Calculated properties

CaSiZn [P6_3/mmc, no. 194] was studied in r2SCAN+rVV10, where its volume equals 21 Å³/atom.

The (10-10) surface of HfCuZn [P-62m] (5.8 Å film) was studied in DFT-HSE06 (remark: doubtful: it includes the strain energy of another functional's geometry), where its surface energy equals 2.2 J/m2.

A neutral In vacancy in InGa3N2As2 [P3m1] (32-atom cell, from the pure elements) was studied in DFT-PBEsol (remark: doubtful), where its defect formation energy equals -1.5 eV.

Within DFT-r2SCAN, Ag2ScZn [P4mm, no. 99] is found to have a density of states within about 0.4 eV of the Fermi level of 0.572 states/eV per atom.